| Formula | System | Theory | Remark | ¹⁷O quadrupolar coupling constant C_Q [MHz] | Asymmetry η_Q of the quadrupole coupling tensor |
|---|---|---|---|---|---|
| InGaZnO4 in the amorphous state | O atom (bonded to 2 In and 1 Ga; 3.93 Å from the defect) at interstitial H (charge -1; as H on metal; nearest metals Zn at 1.7 Å, In at 1.9 Å, Zn at 2.7 Å, In at 2.9 Å and Ga at 3.3 Å) | DFT (r2SCAN) | such values missed their lab check; a learned potential made the glass; usually not the lowest form at this charge; includes a lasting rearrangement of the glass | 5.77 | 0.38 |